Task: estimate the one-shot HSE06 on r²SCAN+rVV10 orbitals and geometries result for a nonpolar o-phase (Pbcn) Hf0.5Zr0.5O2 (110) film with 4 layers of metal ions and vacuum on both sides (indexed on a 5.0 × 5.7 × 5.2 Å cell, Hf and Zr in alternate planes, bare) (remark: not checked against measurements).
Answer: surface energy (mean of both faces) 1.42 J m-2, relative energy ΔE referenced to monoclinic P21/c bulk 517.8 meV per cation and total energy of the corresponding bulk phase relative to the bulk m-phase (P21/c) 82.6 meV per cation